Calculations on SrBaNI (P$\bar{3}$m1, trigonal) with DFT (PBEsol) yield a polycrystalline shear modulus in the Voigt-Reuss-Hill approximation of 22.51 GPa, a Hill-averaged Young's modulus of 57.57 GPa, an elastic stiffness c11 of 71.51 GPa, an elastic stiffness c12 of 30.76 GPa and an elastic stiffness c13 of 25.48 GPa.
Calculations on RbAgSeTe$_{2}$ (C2/c, monoclinic) with MACE-MPA-0 (machine-learned potential) yield a polycrystalline shear modulus in the Voigt-Reuss-Hill approximation of 7.23 GPa, a Hill-averaged Young's modulus of 19.64 GPa, a Poisson's ratio (Voigt–Reuss–Hill average) of 0.359, a longitudinal acoustic velocity (polycrystalline average) of 2.532 km s⁻¹, a S-wave velocity of the polycrystalline material of 1.188 km s⁻¹ and a Debye temperature derived from elastic moduli of 122.7 K.